Formula  Case  Functional  Remark  Core-level Ge 3d5/2 binding-energy shift (relative to Ge bonded to 4 O in gaseous Ge(OMe)4, after adding the adsorbate-free surface's work function) [eV]
bare Cu(111)  Ge atom (bonded to 4 O, and to Cu of the surface) of intact adsorbed Ge(OMe)4, coverage 1.14 per nm²  RPBE ΔSCF on r2SCAN+rVV10 geometries  not checked against measurements; a 3p hole stands in for the 3d one; at best metastable, as a reacted form is lower  -2.87